r2SCAN run on Ag2 Sc1 Sn1 (space group Fm-3m, no. 225) finished: density ρ = 8.11 g/cm3, energy above the convex hull of competing phases = 117 meV atom⁻¹, cohesive energy of the solid = 3.51 eV/atom, N(EF) = 0.33 per eV per atom